Calculated properties

dissociation of adsorbed RhH(CO)4 into adsorbed Rh(CO)4 and H on CO-precovered Rh(111) (7.9 CO per nm²), 1.01 nm² cell by RPBE//rev-vdW-DF2 (remark: a bond is so stretched that an adsorbate may be little more than its pieces; a ligand is bound by another atom than usual; a pose with a barely broken bond is lower; an adsorbed state may be short-lived; only an estimate, as no saddle converged) → activation barrier from the adsorbed reactant 0.06 eV
monoclinic HfO2 in P2_1/c, Al substituting for Hf adjacent to Ta substituting for Hf (Al_Hf–Ta_Hf), charge +1, spin 1/2, about C1 symmetry, nucleus: Al with 6 O at 1.84 to 2.10 Å, part of the defect, 2.08 Å from the atom with the most spin by r2SCAN on HSE06 geometries (remark: a lower, rearranged state exists; the isotropic part lacks core polarization) → isotropic ²⁷Al hyperfine coupling a -16.9 MHz, axial ²⁷Al hyperfine coupling b (A∥ = a + 2b) 0.67 MHz
α-cristobalite SiO2(101) surface with 4.9 single silanol groups per nm², C atom (in C12H14O3Y; bonded to H, 2 C and Y; one of 6 alike) of the adsorbed product of the step O-Y(MeCp)2* + O3 → O-Y(MeCp)(MeCpO3)* (earlier: Y(MeCp)3 binds at O-H and loses MeCp as MeCpH), coverage 0.61 per nm² by HSE06 ΔSCF on r2SCAN+rVV10 geometries (remark: its lab check passed, but had no case like this; the product may have lower forms) → core-level C 1s binding energy (from the vacuum level of the adsorbate-free surface, calibrated to one measured line) 289.22 eV
near-interfacial O_i defect in an a-ZrO2/a-Al2O3 stack, 3.2 Å into the amorphous ZrO2 from interface 2, bonded to 2 O at charge +2, bonded to 3 Zr at charge -2 by DFT (r2SCAN) (remark: one site in one model; a metastable level in HSE06; the defect moves or rebonds away from this site; its depth differs with its charge; the same calculation in HSE06 missed its lab check) → transition level above valence band of amorphous ZrO2 (0/-1) 1.08 eV
the reaction TiCpCl3* + SiH3* → TiCpCl2* + SiH3Cl* on Si-terminated C49-TiSi2(021) (axes a < c < b) by optB88-vdW//rev-vdW-DF2 (remark: the same calculation in rev-vdW-DF2 missed its lab check; an adsorbed state has a lower form, perhaps behind a barrier; a lower minimum lies just before the saddle; only an estimate, as no saddle converged) → activation barrier from the separately adsorbed reactants 1.16 eV
diffusion of the O self-interstitial in bulk corundum Al2O3, charge 0 by hybrid DFT (HSE06) (remark: the same calculation in r2SCAN missed its lab check) → migration barrier 1.49 eV
β-Ga2O3 in C2/m, Al substituting for Ga adjacent to Li substituting for Ga (Al_Ga–Li_Ga), charge -2, on the Ga site with 6 O at 1.94 to 2.07 Å by DFT (r2SCAN) (remark: such values missed their lab check) → initial-state O 1s binding-energy shift from the perfect crystal (one atom 3.2 Å from the defect's centre) -0.82 eV, initial-state O 1s binding-energy shift from the perfect crystal (one atom 3.4 Å from the defect's centre, the lower in value of 2 sorts there) -1.65 eV, initial-state O 1s binding-energy shift from the perfect crystal (one atom 3.4 Å from the defect's centre, the higher in value of 2 sorts there) -0.73 eV, initial-state O 1s binding-energy shift from the perfect crystal (one atom 3.5 Å from the defect's centre) -1.39 eV
4H-SiC in P63mc, Re on Si's site, 4H polytype, charge 0, spin 1/2, on the hexagonal site of Si, about Cs symmetry, nucleus: Si with 4 C at 1.86 to 1.89 Å, 3.11 Å from the atom with the most spin by DD-PBE0 on HSE06 geometries (remark: a mean over unlike nuclei or directions; the isotropic part lacks core polarization) → isotropic ²⁹Si hyperfine coupling a -20.6 MHz, axial ²⁹Si hyperfine coupling b (A∥ = a + 2b) -3.18 MHz
AlN in P6_3mc, primary Al recoil, wurtzite structure, bonded to 4 N, 192-atom cell at 0 K, kicked along [-0.73 1 -0.27 -0.28], 43° from pointing at a bonded neighbour, on a line that passes 1.0 Å from the N atom 3.5 Å ahead by r2SCAN molecular dynamics → greatest kinetic energy of any other atom (after a recoil of 35.7 eV) 6.6 eV, greatest kinetic energy of any other atom (after a recoil of 42.8 eV) 9.3 eV, greatest kinetic energy of any other atom (after a recoil of 51.4 eV) 12.7 eV, greatest kinetic energy of any other atom (after a recoil of 61.6 eV) 16.5 eV, greatest kinetic energy of any other atom (after a recoil of 74 eV) 21.0 eV, greatest kinetic energy of any other atom (after a recoil of 81 eV) 23.5 eV
the transition state of the gas-phase silylation Rh(acac)(cod) + SiH2Cl2 → Rh(SiHCl2)(cod) + Hacac, singlet path, step 2 of 2; Hacac: acetylacetone (enol), acac: acetylacetonate, cod: 1,5-cyclooctadiene by ωB97X-D3(BJ) → magnitude of the imaginary frequency 116 cm-1, Rh-H distance (additional bond between the two reactants) 1.51 Å, Rh-H Mayer bond order (additional bond between the two reactants) 0.77, total Hirshfeld charge on the first reactant's atoms 0.16 e
fcc Cu Σ3(112)[1-10] symmetric tilt GB with Mo solute, substituting for Cu, 1.6 solute atoms per nm² by PBEsol + Landauer transport (remark: the same calculation in r2SCAN missed its lab check on pure metals' clean boundaries; what a magnetic solute adds depends strongly on the functional; the functionals differ on the solute's moment; may not be converged; its magnetic state is unsure) → specific resistance added to the clean boundary's 0.553 fΩ m², specific resistance 0.657 fΩ m², mean electron reflection probability 42.5 %, Landauer conductance per area 0.6473 ×10¹⁵ S/m²
gas-phase reaction SiF(OCH3)3 + HF → SiF2(OCH3)2 + CH3OH by transition-state theory with Eckart tunneling on ωB97M-V//ωB97X-D3(BJ) (remark: this method missed its lab check on rates) → log10 of the rate constant in cm³ molecule⁻¹ s⁻¹ (100 °C, high-pressure limit) -20.8, log10 of the rate constant in cm³ molecule⁻¹ s⁻¹ (200 °C, high-pressure limit) -19.2, log10 of the rate constant in cm³ molecule⁻¹ s⁻¹ (300 °C, high-pressure limit) -18.2, log10 of the rate constant in cm³ molecule⁻¹ s⁻¹ (400 °C, high-pressure limit) -17.4
N2H4* dissociation to 2 NH2* on the Mo(321) surface covered with 12.6 NH per nm², 1.11 nm² cell by harmonic transition-state theory on r2SCAN+rVV10//rev-vdW-DF2 (remark: the same calculation in rev-vdW-DF2 missed its lab check on clean surfaces' barriers; the barrier may be too high, as the path starts above the reactants' lowest state; any barrier to entering the layer is left out) → log10 of the reaction probability per collision from the gas (300 °C, if the layer doesn't block it) 0.0
gaseous Cu(acac), name: (acetylacetonato)copper by G0W0@ωB97X-D3(BJ)//ωB97X-D3(BJ) (remark: not checked against measurements) → binding energy of occupied level 13 (counted from the highest, with levels of like energy grouped) 14.5 eV, binding energy of occupied level 14 (counted from the highest, with levels of like energy grouped) 15.0 eV, binding energy of occupied level 15 (counted from the highest, with levels of like energy grouped) 16.0 eV, binding energy of occupied level 16 (counted from the highest, with levels of like energy grouped) 16.3 eV, binding energy of occupied level 17 (counted from the highest, with levels of like energy grouped) 17.4 eV, binding energy of occupied level 18 (counted from the highest, with levels of like energy grouped) 19.2 eV
amorphous InGaZnO4 with a low mass density of 5.24 g cm⁻³, metal atom (of those within 4 Å) whose 1s level changes most at an O vacancy (charge +2) by r2SCAN ΔSCF (remark: not checked against measurements; a learned potential made the glass; without the cell's charged background, about 0.2 eV higher per unit of positive charge; some sites aren't minima in HSE06; some sites include a lasting rearrangement of the glass) → core-level In 3d binding-energy shift (relative to its element's mean in the defect-free film, mean over 6 sites where that is In) 0.61 eV, core-level In 3d binding-energy shift (relative to its element's mean in the defect-free film, lowest of 6 sites where that is In) 0.34 eV, core-level In 3d binding-energy shift (relative to its element's mean in the defect-free film, highest of 6 sites where that is In) 1.18 eV
a-Ga-Zn-O (cation ratio Ga:Zn = 2:1), Ga atom (bonded to 4 O; 3.12 Å from the defect) at an O vacancy holding one H (charge +1; as H on metal; the missing O was bonded to 2 Ga and 1 Zn; nearest metals Zn at 1.9 Å, Ga at 2.0 Å, Ga at 2.5 Å, Ga at 3.1 Å and Ga at 3.2 Å) by DFT (r2SCAN) (remark: not checked against measurements; a learned potential made the glass; without the cell's charged background, about 0.2 eV higher per unit of positive charge; with the core hole its sign may differ) → initial-state Ga 1s binding-energy shift (relative to its element's mean in the defect-free film) 0.42 eV, initial-state Ga 1s binding-energy shift (relative to the same atom without the defect) 0.22 eV
amorphous Ga-Zn oxide (Ga:Zn = 1:2), Zn atom (bonded to 4 O at 1.90 to 2.06 Å), defect-free, quenched sample 6 by HSE06 on r2SCAN geometries (remark: such values missed their lab check; a learned potential made the glass) → quadrupole coupling C_Q of ⁶⁷Zn 20.6 MHz
initially bare GaN(10-10), after replacing 1.0 N per nm² by 3 F each, 0.99 nm² cell by r2SCAN+rVV10 → mean Bader charge (added F bonded to 1 Ga) -0.74 e, mean F-Ga bond length (added F bonded to 1 Ga) 1.752 Å
an adlayer of HCOO on Ir(100), 1.19 nm² cell by RPBE//rev-vdW-DF2 (remark: a forced packing, past saturation) → mean formation energy per adsorbate (10.9 per nm², against H2O(g), CH4(g) and H2(g)) 3.28 eV
reaction 2 Ni(dmap)2(g) + 13 AlH(CH3)2(g) → Ni2Al3(s) + 4 Al(dmap)(CH3)2(g) + 6 Al(CH3)3(g) + 13/2 H2(g), dmap: 1-dimethylamino-2-propoxide by ωB97M(2) with measured sublimation enthalpies and rev-vdW-DF2's formation energy of the solid (remark: the same calculation in ωB97M-V missed its lab check) → reaction enthalpy at 298 K -15.52 eV
SiO2 on (001) silicon, Si atom (bonded to 1 S at 2.18 Å and 3 Si at 2.33 to 2.41 Å; bonded to the added S; 0.8 Å into the Si from the interface) at a Si dangling bond (backed by three Si, a model of the Pb1 centre) with added S (charge +1; at the interface) in a stack by HSE06 ΔSCF (remark: atoms' shifts narrowly missed their lab check; one small model of the interface; the frozen core made Si's shifts 12% too large in test molecules) → core-level Si 2p binding-energy shift (relative to the same atom without the defect) 0.68 eV
MgO, K substituting for Mg (K_Mg) by hybrid DFT (HSE06) → distance from the K atom to its nearest neighbour, O (charge +1) 2.23 Å, displacement of the K atom from the lattice site (charge +1) 0.03 Å
reaction Ru(acac)2(CO)2* + O* → Ru(CH3C(O)CHC(CH2)O)(acac)(CO)2* + OH* on Ru(10-15) precovered with 5.9 O per nm², 1.69 nm² cell, acac: acetylacetonate by r2SCAN+rVV10//rev-vdW-DF2 (remark: the same calculation in rev-vdW-DF2 missed its lab check on clean surfaces' barriers; the layer rearranges into a higher form than its reference, and a lower one may exist; the search may have missed a lower arrangement of the layer) → activation barrier from the separately adsorbed reactants 1.57 eV
gaseous SiH2Cl, name: chlorosilyl radical by binary-encounter-Bethe (BEB) theory on G0W0 levels//ωB97X-D3(BJ) (remark: this method missed its lab check) → peak total electron-impact ionization cross section 7.76 Å²